With HSE06 hybrid DFT, we obtain for Ag2CuZn [P4mm] a Debye temperature from elastic wave velocities of 230.3 K. Calculations on Sn4CdS3Se2 [I4mm] with HSE06 hybrid DFT yield an average volume per atom of 25.6 Å³/atom.